Simulation summary

When NiPt3S4 [Fmmm, No. 69] is calculated with TASK (remark: doubtful: the gap is so narrow that the bands may be inverted), the CBM effective mass is 0.69 m_e. When Y2SSe2 [Immm] is calculated with DFT-r2SCAN, the CBM effective mass is 0.45 m_e. When InAlGa2P2Sb2 [P1, No. 1] is calculated with PBEsol+D3(BJ), the CBM effective mass is 0.07 m_e. We ran DFT-r2SCAN on Sn2Si5 [C2/m] (remark: doubtful: the gap is so narrow that the bands may be inverted) and found that its CBM effective mass is 0.31 m_e. We ran DFT-PBEsol on La3NOS2 [C2/m] and found that its CBM effective mass is 0.98 m_e. When LiBaInCl6 [P312, No. 149] is calculated with BEEF-vdW, the CBM effective mass is 0.75 m_e. When RuOsTe4 [P2/m, No. 10] is calculated with DFT-r2SCAN, the CBM effective mass is 0.71 m_e. We ran DFT-PBEsol on Cs5F4Cl [C2/m, No. 12] and found that its CBM effective mass is 0.41 m_e. When Y2CI2 [P-3m1, No. 164] is calculated with HSE06+D3, the CBM effective mass is 0.46 m_e. We ran MS0 on K2TlPO4 [I-42m, No. 121] and found that its CBM effective mass is 1.03 m_e. We ran DFT-r2SCAN on CsCa2O6I [R3] and found that its CBM effective mass is 0.70 m_e. We ran HISS+SOC on YS2 [C2/m] and found that its CBM effective mass is 0.44 m_e.